GdNi2O4 (gadolinium nickel oxide) (space group I41/a, No. 88)
functional: DFT (PBEsol)
electronic density of states near the Fermi level (within about 0.4 eV): 0.615 states/eV per atom
spin polarization near the Fermi level: -43.03 %
largest local spin magnetic moment μ_spin: 6.871 μ_B